monoclinic CsN2F [C2/m, no. 12]
functional: r2SCAN+rVV10
nearest neighbours (N–N): 1.09 Å
nearest neighbours (Cs–F): 2.88 Å